## Br6OSi2 (R-3)
r2SCAN+D4 results
formation energy per atom: -1.2 eV/atom

## BiPdNbO5 (bismuth palladium niobium oxide) (Pm)
r2SCAN+rVV10 results
formation energy per atom: -1.8 eV/atom

## Ru2H (ruthenium hydride) (P-31m)
DFT-r2SCAN results
formation energy per atom: 0.1 eV/atom

## skutterudite Ru4Sb12Sr
DFT-r2SCAN results
formation energy per atom: -0.4 eV/atom

## La4H11 (I4/mmm)
r2SCAN+rVV10 results
formation energy per atom: -0.7 eV/atom

## FeSe2 (Pa-3)
r2SCAN+rVV10 results
formation energy per atom: -0.3 eV/atom
experimental value: FeSe2 (phase not stated): formation enthalpy = -108.7 kJ/mol, or -0.3755 eV/atom (298.15 K, derived from measured decomposition enthalpy at 857 K, decomposition calorimetry)

## CsRbAu (Cmcm)
DFT-r2SCAN results
formation energy per atom: -0.2 eV/atom

## La2TeI2 (P-3m1)
r2SCAN+rVV10 results
formation energy per atom: -1.7 eV/atom

## intermetallic RhIr (Fd-3m)
DFT-r2SCAN results
formation energy per atom: 0.0 eV/atom

## Nb2SbH2Te3 (Pm)
DFT-r2SCAN results
formation energy per atom: -0.4 eV/atom

## intermetallic CaGaAl (P-6m2)
DFT-r2SCAN results
formation energy per atom: -0.4 eV/atom

## TlLaF4 (thallium lanthanum fluoride) (P4/mmm)
DFT-r2SCAN results
formation energy per atom: -3.6 eV/atom

## Ti2In12N (titanium indium nitride) (P-3m1)
r2SCAN+rVV10 results
formation energy per atom: -0.3 eV/atom

## Be2AlB2 (beryllium aluminum boride) (I4/mmm)
DFT-r2SCAN results
formation energy per atom: 0.0 eV/atom

## Cs2LiAlF6 (cesium lithium aluminum fluoride) (P-3m1)
r2SCAN+rVV10 results
formation energy per atom: -3.5 eV/atom

## K4HgAs2 (potassium mercury arsenide) (R-3m)
DFT-r2SCAN results
formation energy per atom: -0.6 eV/atom

## ordered CsSe0.5S0.5 (Imm2)
r2SCAN+rVV10 results
formation energy per atom: -1.1 eV/atom

## TiMoB2 (Amm2)
DFT-PBE results
formation energy per atom: -0.8 eV/atom

## indium(II) sulfide (InS) (P42/m)
DFT-HSE06 results
formation energy per atom: -0.6 eV/atom
experimental value: InS (Pnnm): formation enthalpy = -138.1 kJ/mol (298.15 K)

## Ba2GaGe3 (barium gallium germanide) (P-6m2)
DFT-r2SCAN results
formation energy per atom: -0.6 eV/atom

## SrGaSiH (P3m1)
DFT-r2SCAN results
formation energy per atom: -0.5 eV/atom

## B2Na2O6Zr (R-3)
DFT-r2SCAN results
formation energy per atom: -2.8 eV/atom

## Li3AlF6 (Fm-3m)
r2SCAN+rVV10 results
formation energy per atom: -3.3 eV/atom
experimental value: Li3AlF6 (rhomb): formation enthalpy = -3376.5 kJ/mol, or -3.4995 eV/atom (298 K)

## CaMgCd (Imma)
DFT-PBEsol results
formation energy per atom: -0.3 eV/atom

## delafossite silver iron oxide (R-3m)
r2SCAN+U results
formation energy per atom: -1.2 eV/atom

## lead(I) oxide (Pb2O) (P42/mnm)
rev-vdW-DF2 results
formation energy per atom: -0.5 eV/atom
experimental value: Pb2O (phase not stated): formation enthalpy = -51.2 kcal/mol, or -0.74 eV/atom (298 K)

## PbGa2Br4 (lead gallium bromide) (Cmmm)
r2SCAN+rVV10 results
formation energy per atom: -0.7 eV/atom

## P3Si2Zn (Imm2)
DFT-r2SCAN results
formation energy per atom: -0.2 eV/atom

## La2CuSb2 (lanthanum copper antimonide) (P-4m2)
r2SCAN+rVV10 results
formation energy per atom: -1.1 eV/atom

## SrAcO2I (Cmcm)
DFT-HSE06 results
formation energy per atom: -2.9 eV/atom

## K2TiSe3 (C2/c)
r2SCAN+rVV10 results
formation energy per atom: -1.4 eV/atom

## LiCaSi (lithium calcium silicide) (Immm)
DFT-r2SCAN results
formation energy per atom: -0.3 eV/atom